[RPBE ΔSCF on r2SCAN+rVV10 geometries] bare Ir(111) slab, surface Ir atom (bonded to 9 Ir, and to C of the adsorbate; 0.2 Å above the adsorbate-free surface's top heavy atom; one of 2 alike) beside reacted GaEt3 (split into C2H5Ga (on Ir) and 2 × C2H5 (on Ir)), coverage = 0.98/nm2 (remark: its lab check passed, but had no case like this; other products may be lower): core-level Ir 4f7/2 binding energy (from the Fermi level, calibrated to one measured line) = 60.47 eV, core-level Ir 4f7/2 binding-energy shift (relative to the substrate's own line) = -0.34 eV
[r2SCAN ΔSCF on r2SCAN+rVV10 geometries] low-cristobalite SiO2 (101) facet terminated by single silanols at 4.9/nm², Ir atom (in C6H8Ir; bonded to 4 C, and to O of the surface) of the adsorbed product of the step O-H* + Ir(MeCp)(chd) → O-Ir(chd)* + MeCpH (chd = 1,3-cyclohexadiene), coverage = 0.61/nm2 (remark: its lab check passed, but had no case like this; its calibration, in a metal, may not carry over; the product may have lower forms; less sure for a transition metal in a compound): core-level Ir 4f7/2 binding energy (from the vacuum level of the adsorbate-free surface, calibrated to one measured line) = 67.24 eV